Computed values

Task: estimate the rev-vdW-DF2 result for the formation of Ir* and F* from IrF* on the Ir(211) surface with O preadsorbed at an areal density of 11.0 nm⁻² (A = 1.09 nm²) (remark: this method missed its lab check on clean surfaces' barriers; the layer rearranges into a higher form than its reference, and a lower one may exist; the barrier may be too high, as the path starts above the reactants' lowest state; the search may have missed a lower arrangement of the layer).
Answer: forward barrier E_a,fwd, referenced to the adsorbed reactant 0.49 eV

Q: What does LDA give for monoclinic (P21/c) Hf0.5Zr0.5O2 with Er on 18.8% of the cation sites and compensating vacancies on 4.69% of the O sites (stress-free, one quasi-random Hf13Zr13Er6O61 cell) (remark: not checked against measurements; the polar phase is strongly distorted; a more distorted form of the stress-free polar phase is lower)?
A: The energy referenced to the polar Pca21 structure is -8.8 meV per formula unit.

Task: estimate the HSE06 on r2SCAN+rVV10 geometries result for Y-doped 180° (100) domain wall (Y on the Zr site) in the polar orthorhombic Pca2_1 phase of ZrO2 (with the tetragonal pattern reversed and the polar layers in register, charge -1, defect at (0, 0, 0) of the non-polar parent's cell, one defect per 51 Å² of wall, wall moving with oxygen crossing the cation plane) (remark: not checked against measurements).
Answer: E_b of the pristine domain wall (same wall area) 0.079 eV

Task: estimate the r2SCAN+rVV10//rev-vdW-DF2 result for the reaction RhCp(CO)2(g) + 15/2 H2(g) → Rh(s) + 2 CO(g) + 5 CH4(g) (remark: this method missed its lab check, putting depositions too far uphill).
Answer: electronic reaction energy ΔE_r -5.30 eV, thermodynamic driving force as ΔG of reaction at 200 °C, each gas at 1 bar -3.74 eV, thermodynamic driving force as ΔG of reaction at 300 °C, each gas at 1 bar -3.64 eV and thermodynamic driving force as ΔG of reaction at 400 °C, each gas at 1 bar -3.51 eV

Task: estimate the r2SCAN on r2SCAN+rVV10 geometries result for Ta in place of Hf paired with N in place of O at the 180° domain wall on (010) in polar orthorhombic (Pca21) HfO2 (tetragonal mode preserved across the wall, polar layers in registry, charge state 0, defect pair at (0, 0, 0) and (0.25, -0.25, 0.25) in the nonpolar parent cell, 3-fold coordinated O site, one pair per 53 Å² of wall, wall motion with O remaining inside its cation tetrahedron) (remark: not checked against measurements).
Answer: energy barrier for the domain wall to step through the defect in the easier direction 0.075 eV, ΔE‡ of the domain-wall step through the defect, harder direction 0.279 eV, ΔE_barrier for the DW to pass the defect, overall, easier direction 0.384 eV, overall energy barrier for the domain wall to pass the defect, harder direction 0.859 eV and E_b of the pristine domain wall (same wall area) 0.282 eV

Task: estimate the binary-encounter-Bethe (BEB) theory on Hartree-Fock orbitals with an ωB97M-V threshold result for gaseous Hf(OtBu)3 (name: tris(tert-butoxo)hafnium) (remark: not checked against measurements; Hartree-Fock's electronic state may differ from DFT's).
Answer: peak electron-impact TICS 39.6 Å² and electron energy at the ionization cross section maximum 78 eV

Task: estimate the binary-encounter-Bethe (BEB) theory on Hartree-Fock orbitals with an ωB97M-V threshold result for gaseous SiPh (name: phenylsilicon) (remark: not checked against measurements).
Answer: peak electron-impact TICS 16.4 Å² and electron energy at the ionization cross section maximum 66 eV

Q: What does r2SCAN on r2SCAN+rVV10 geometries give for a C atom (bonded to H, 2 C and Co; one of 5 alike) of intact adsorbed CoCp(CO)2 on bare (111)-oriented copper surface (at a coverage of 1.14/nm²)?
A: The Bader charge on C in the ground state is -0.11 e, the Bader charge of C with the core hole (hole charge included) is -1.27 e, the ΔN_Bader of the adsorbate (core-hole state minus ground state, overestimates charge transfer) is 0.80 and the range of initial-state C 1s core-level shifts among like atoms (max − min) is 0.13 eV.

Q: What does LAK on r2SCAN geometries give for a Ga atom (bonded to 4 O; to 5 O without the defect; 3.04 Å from the defect) at interstitial H (charge -1; as H on metal; nearest metals Ga at 1.7 Å, In at 1.9 Å, In at 3.0 Å, Ga at 3.0 Å and In at 3.2 Å) in a-InGaZnO (In:Ga:Zn = 2:1:2) (remark: such values missed their lab check; a learned potential made the glass; usually not the lowest form at this charge)?
A: The ⁷¹Ga QCC (C_Q) is 32.3 MHz.

Task: estimate the scalar-relativistic CCSD(T) result for an isolated pair of neutral Kr and Xe atoms (lowest electronic state found, spin-unrestricted) (remark: unlike r2SCAN's).
Answer: number of excess majority-spin electrons at a distance of 1.3 Å 0.00

Task: estimate the rev-vdW-DF2 on r2SCAN+rVV10 geometries result for the reaction B-N + NH3 → B-NH2 + H-N of one molecule with one B-N bond in a-SiBCN containing 8 at.% H (Si28B24N54C8H10 cell) (at a 1.44 Å bond chosen as representative, where the B under attack is bound to 2 N and 1 C and the departing N to 2 B and 1 Si, that N having back bonds at 98° and 129° to the bond) (remark: not checked against measurements; the glass is a bond-switching model; this glass's gap and easiest reactions may be those of defects).
Answer: E(pre-reaction complex) − E(empty glass) − E(free molecule) -0.24 eV

Q: What does rev-vdW-DF2 give for the reaction acac* + NH3* → Hacac* + NH2* on Ru(10-11) (Hacac: acetylacetone (enol), acac: acetylacetonate) (remark: not checked against measurements)?
A: The reaction energy for separately adsorbed reactants and products is 0.40 eV.

Q: What does rev-vdW-DF2 give for solid-phase Ti(NO3)4 (molecular solid, P21/c, 4 f.u. per primitive cell) (remark: this method missed its lab check on differences between like compounds; melting and decomposition are ignored; this functional's sublimation energies depend on the pseudopotentials)?
A: The decadic logarithm of the saturation pressure p_sat in Pa at -50 °C is -0.9, the decadic logarithm of the saturation pressure p_sat in Pa at 0 °C is 2.1, the decadic logarithm of the saturation pressure p_sat in Pa at 25 °C is 3.3, the decadic logarithm of the saturation pressure p_sat in Pa at 50 °C is 4.2 and the T_sub(P_vap = 1 Torr) is 273 K.

Q: What does r2SCAN on r2SCAN+rVV10 geometries give for a surface O atom (bonded to 3 Ti, and to Hf of the adsorbate; 0.2 Å above the adsorbate-free surface's top heavy atom) beside intact adsorbed HfBr4 on TiN(111) slab capped by a complete O plane in place of the next N plane, with one O–H bond per three capping O atoms (at a coverage of 1.08/nm²) (remark: an idealized termination)?
A: The Bader charge on O in the ground state is -1.34 e and the Bader charge of O with the core hole (hole charge included) is -0.84 e.

Q: What does transition-state theory with Eckart tunneling on PW6B95-D3(BJ)//ωB97X-D3(BJ) give for the gas-phase abstraction Ru(CH2CHCHCH2)(PhEt) + CH3 → Ru(cyclo[C(CHCH3)CHCHCHCHCH])(CH2CHCHCH2) + CH4 (PhEt: ethylbenzene) (remark: not checked against measurements)?
A: The log₁₀[k_∞(100 °C)/(cm³ molec⁻¹ s⁻¹)] is -16.6, the log₁₀[k_∞(200 °C)/(cm³ molec⁻¹ s⁻¹)] is -16.0, the log₁₀[k_∞(300 °C)/(cm³ molec⁻¹ s⁻¹)] is -15.5 and the log₁₀[k_∞(400 °C)/(cm³ molec⁻¹ s⁻¹)] is -15.1.

Task: estimate the r2SCAN+rVV10 result for the band of the Ge-O stretch of O bonded to Ge and Hf (mixed with the Hf-O stretch of O bonded to Ge and Hf; the higher in wavenumber of 2 such; one mode per cell) at the reacting site after the step O-H* + Hf(NMe2)4 → O-Hf(NMe2)3* + HNMe2 on Ge(100)-(2×1), with one OH and one H on each dimer, and every OH on the same side of the row (1.3 nm² cell) (remark: not checked against measurements; this method's intensities are noisy on Si and Ge, and weak ones by twofold or more; the product may have lower forms).
Answer: out-of-plane IR intensity per cell 230 km/mol

Task: estimate the rev-vdW-DF2 result for the band of the antisymmetric deformation of CH3 bonded to N (the higher in wavenumber of 2 such; 3 modes per cell) at the reacting site after the step O-H* + Hf(NEtMe)4 → O-Hf(NEtMe)3* + HNEtMe on Si(100)-(2×1), with one OH and one H on each dimer, and every OH on the same side of the row (1.2 nm² cell) (remark: the product may have lower forms).
Answer: mean harmonic wavenumber weighted by IR intensity 1457 cm-1

Q: What does r2SCAN+rVV10 give for an isolated slab with 10 metal-atom layers built from bulk P21/c Hf0.5Zr0.5O2 in the (111) orientation (Hf/Zr/Hf/Zr plane sequence, bare faces) (remark: not checked against measurements; the k-mesh can miss a band edge)?
A: The ionisation energy I measured to the upper of the slab's two vacuum levels is 7.17 eV, the IE (lower-E_vac face) is 7.13 eV, the electron affinity χ on the side with the higher vacuum level is 3.03 eV, the E_vac − E_CBM on the side where the vacuum level is lower is 2.98 eV and the calculated electronic band gap (counting any surface states) is 4.15 eV.

Q: What does r2SCAN ΔSCF on r2SCAN+rVV10 geometries give for a surface O atom (bonded to H and Si, and to Sn of the adsorbate; donating an H bond to O; 0.1 Å below the adsorbate-free surface's top heavy atom) beside the adsorbed product of the step Sn-O-H* + Hf(NMe2)4 → Sn-O-Hf(NMe2)3* + HNMe2 (earlier: SnCl4 binds at O-H and loses Cl as HCl, then H2O replaces the grafted group's Cl with OH, releasing HCl (three times)) on α-cristobalite SiO2(101) with 4.9 Q³ silanols/nm² (at a coverage of 0.61/nm²) (remark: its lab check passed, but had no case like this; the product may have lower forms)?
A: The O 1s binding energy (referenced to the vacuum level of the adsorbate-free surface, calibrated to one measured line) is 539.39 eV, the oxygen 1s core-electron binding energy shift (ΔCEBE) from the same level in the substrate is 1.42 eV, the initial-state O 1s chemical shift referenced to the substrate signal is 1.60 eV and the final-state term of ΔE_B(O 1s) relative to the substrate peak is -0.18 eV.

Task: estimate the PW6B95-D3(BJ)//ωB97X-D3(BJ) result for the reactant complex of the gas-phase ligand exchange RhF6 + AlH(CH3)2 → RhHF5 + Al(CH3)2F (quartet) (remark: not checked against measurements).
Answer: enthalpy change from the free reactants at 298 K -368.4 kJ/mol

Task: estimate the r²SCAN result for an O atom (bonded to 3 In and 1 Zn; 3.37 Å from the defect) at an O vacancy (charge +2; the missing O was bonded to 1 In, 1 Ga and 1 Zn; nearest metals Zn at 2.4 Å, In at 2.5 Å, Ga at 2.7 Å, Zn at 3.0 Å and In at 3.2 Å) in low-density non-crystalline InGaZnO4 (mass density 5.53 g/cm³) (remark: such values missed their lab check; a learned potential made the glass).
Answer: oxygen-17 quadrupolar coupling C_Q -1.81 MHz and electric field gradient asymmetry parameter 0.53

Q: What does PBEsol on HSE06 geometries give for an O vacancy (charge 0; 3.9 Å into the amorphous Al2O3 from the interface at the N face (000-1) of Al0.25Ga0.75N; nearest its centre are Al at 1.8 Å, Al at 2.0 Å and Al at 2.1 Å) in a stack of Al2O3 on (0001)-oriented Al0.25Ga0.75N (remark: atoms' shifts narrowly missed their lab check; one small model of the interface; the glass has partly ordered)?
A: The defect-induced O 1s core-level binding energy shift (initial-state approximation, single atom at 2.6 Å from the defect centre, lower-valued of 2 groups there) is 0.03 eV, the initial-state O 1s core-electron binding energy shift (ΔCEBE) induced by the defect on one atom lying 2.6 Å from its centre, the higher in value of 2 classes at that radius is 0.09 eV, the initial-state contribution to the defect-induced O 1s binding-energy shift of an atom 2.8 Å from the defect's center is 0.14 eV, the initial-state contribution to the defect-induced O 1s binding-energy shift of an atom 2.9 Å from the defect's center is -0.09 eV, the defect-induced initial-state O 1s binding-energy shift averaged over 2 atoms 3.1 Å from the defect center is 0.04 eV and the initial-state contribution to the defect-induced Al 2p binding-energy shift of an atom 3.2 Å from the defect's center is -0.03 eV.

Q: What does r2SCAN + Boltzmann transport with a constant relaxation time give for NbNiB [#63] (DFT-r2SCAN optimised structure, c_0 < a_0 < b_0) (remark: this method missed its lab check on Hall coefficients for a constant mean free path; the mean Hall coefficient's sign depends on the scattering that is assumed; so anisotropic that a polycrystal's value can lie far from the mean)?
A: The normal Hall coefficient at 295 K (low field along a, negative for n-type conduction) is -0.381 ×10⁻¹⁰ m³/C, the low-field Hall coefficient R_0 for H ∥ b at T = 295 K is -1.27 ×10⁻¹⁰ m³/C, the normal Hall coefficient at 295 K in a weak magnetic field parallel to c (negative for n-type conduction) is -1.37 ×10⁻¹⁰ m³/C and the ordinary ⟨R_H⟩ (295 K, B → 0, orientation average) is -1.01 ×10⁻¹⁰ m³/C.

Q: What does r2SCAN ΔSCF on r2SCAN+rVV10 geometries give for a C atom (in C2F3O2, which has no bond to the surface; bonded to 3 F and C) of reacted CF3COOH (split into C2F3O2 (with no bond to the surface) and H (on N)) on β-Si3N4(0001) surface with 6.0 NH2 and 6.0 NH groups per nm² (at a coverage of 0.67/nm²) (remark: its lab check passed, but had no case like this; other products may be lower)?
A: The C 1s binding energy (referenced to the vacuum level of the adsorbate-free surface, calibrated to one measured line) is 295.99 eV.